GaIn5As5Sb (Cm, No. 8), sulfur substitutional on arsenic (site 1 of 5), substitution level 1/15 | HSE06 hybrid DFT | computed maximum bandgap in the neighbourhood of the Fermi energy: 0.242 eV | computed energy gap between occupied and unoccupied states: 0.000 eV
Pb2Sn4TeSSe4 (Cmmm) | DFT (PBEsol) | computed bandgap: 0.00 eV